| formula | space group | method | cell volume per atom [Å3/atom] |
|---|---|---|---|
| Sc2Ti4C3 | C2/m | LDA | 13.7 |